First-principles data

crystal  symmetry  system  theory  remark  result  measured
NbMoSe4  P-6m2  W substituting for Mo, 1 in 4  rev-vdW-DF2  -  lattice constant a 3.375 Å; lattice constant c 12.92 Å; mean distance from the doped site to its 6 nearest neighbours 2.554 Å; change in volume per atom 0.063 %  -
ordered PbS0.5Se0.5  R-3m  -  GGA-PBE  -  volume 29 Å³/atom  -
Ni  Fm-3m  Au substituting for Ni, 1 in 27  LDA  doubtful  net spin moment of the cell 16.2 μB  -
CrNbC2  R-3m  neutral C-site vacancy, 28-atom supercell, referenced to the pure elements  r2SCAN+rVV10  doubtful: it includes the strain energy of another functional's geometry  defect formation energy 0.2 eV  -
CoSi2  -  (111) thin film, ~12 Å thick, outermost Si replaced by Cu  GGA-PBE  -  work function 4.6 eV  -
PbSiC2  P3m1  neutral Si-site vacancy (site 1 of 2), cell size N_atoms = 32  GGA-PBE  doubtful: the moment doesn't fit the electron count, so bands are partly filled on this k-mesh  net spin moment of the cell 0.968 μB; largest spin moment on one atom 0.221 μB  -
Al  Fm-3m  (110) surface, 17.0 Å film  GGA-PBE  doubtful: it includes the strain energy of another functional's geometry  surface energy 1.0 J/m2  Al (fcc, Fm-3m): mean surface energy = 1.1 J/m²
merenskyite (PdTe2)  -  (11-20) face, 8.1 Å thick film  GGA-PBE  -  surface energy 0.6 J/m2  -
PdAu2  I4/mmm  neutral interstitial Pd, gold-rich, 27 atoms/cell  GGA-PBE  doubtful  defect formation energy 5.7 eV  -
NbP  I41md  Se substituting for P, 25% Se  r²SCAN  -  lattice constant a 3.365 Å; lattice constant c 11.55 Å; mean distance from the doped site to its 6 nearest neighbours 2.595 Å; change in volume per atom 2.657 %  -
Ba2CaB2O6  C2/m  (100) face, 12.6 Å thick film  GGA-PBEsol  -  electron affinity 1.0 eV  -
2H-WTe2  P6_3/mmc  2D sheet, N = 3 layers  GGA-PBE  -  electron affinity 3.6 eV  -